First-principles data

- Au/Zr(0001) (single adatom, B step, triangular microfacet): transition-state theory on RPBE with PBEsol's prefactor (remark: the same calculation in r2SCAN+rVV10 missed its lab check on barriers; the program warned about an electronic state; the slab's magnetism may be an artefact) terrace diffusion hop rate per path at 25 °C 8.8e+09 s⁻¹, terrace diffusion hop rate per path at 100 °C 2.4e+10 s⁻¹
- Hf/Rh(111) (single adatom, B step, triangular microfacet): transition-state theory on PBEsol (remark: the same calculation in r2SCAN+rVV10 missed its lab check on barriers) terrace diffusion hop rate per path at 25 °C 7.5e+06 s⁻¹, terrace diffusion hop rate per path at 100 °C 9e+07 s⁻¹, terrace diffusion hop rate per path at 250 °C 1.5e+09 s⁻¹, terrace diffusion hop rate per path at 400 °C 7.4e+09 s⁻¹
- a single Sb adatom at a B step (with a triangular microfacet) of Ru(0001): transition-state theory on r²SCAN+rVV10 with PBEsol's prefactor (remark: this method missed its lab check on barriers; the slab's magnetism may be an artefact) terrace diffusion hop rate per path at 25 °C 1.2e+08 s⁻¹, terrace diffusion hop rate per path at 100 °C 8.2e+08 s⁻¹, terrace diffusion hop rate per path at 250 °C 7.5e+09 s⁻¹, terrace diffusion hop rate per path at 400 °C 2.5e+10 s⁻¹
- Bi adatom at a close-packed Ag(100) step: transition-state theory on r²SCAN+rVV10 (remark: this method missed its lab check on barriers) terrace diffusion hop rate per path at 25 °C 5.7 s⁻¹, terrace diffusion hop rate per path at 100 °C 1100 s⁻¹, terrace diffusion hop rate per path at 250 °C 480000 s⁻¹, terrace diffusion hop rate per path at 400 °C 1.4e+07 s⁻¹